{"compound": "C16H20N2O", "space_group": "C2", "method": "r2SCAN+rVV10", "hole effective mass along [010] [mₑ]": 16}